| Formula | Symmetry | Theory | Vibrational free energy (50 K) [meV/atom] | Vibrational free energy (100 K) [meV/atom] | Vibrational free energy (200 K) [meV/atom] | Vibrational free energy (298 K) [meV/atom] | Vibrational free energy (600 K) [meV/atom] | Vibrational free energy (1000 K) [meV/atom] |
|---|---|---|---|---|---|---|---|---|
| AgCuGeSe3 | Cc | r2SCAN | 24 | 18 | -8 | -45 | -201 | -469 |
| DyCoIn5 | P4/mmm | r2SCAN | 21 | 15 | -11 | -49 | -208 | -480 |
| RbC4N5 | P21/c | r2SCAN | 121 | 118 | 105 | 86 | 1 | -159 |
| BeAlSiO4(OH) | P21/c | r2SCAN | 126 | 126 | 123 | 115 | 65 | -51 |
| Mg2Te2O7 | Cm | r2SCAN | 71 | 69 | 60 | 43 | -42 | -209 |
| Cr | Im-3m | r2SCAN | 44 | 43 | 32 | 12 | -90 | -284 |
| Ag3VSe4 | P-43m | r2SCAN+rVV10 | 25 | 18 | -8 | -46 | -203 | -472 |
| TlMnCl3 | Pnma | r2SCAN+U+rVV10 | 23 | 17 | -10 | -47 | -206 | -476 |